[r²SCAN+D3(BJ)] RbZn4P3 (rubidium zinc phosphide) [R-3m], silicon substitutional on phosphorus (4-fold site), 1 of 12 replaced (remark: doubtful: the moment doesn't fit the electron count, so bands are partly filled on this k-mesh): total spin magnetic moment of the cell = 0.556 μ_B, max. atomic spin moment m_s = 0.079 μ_B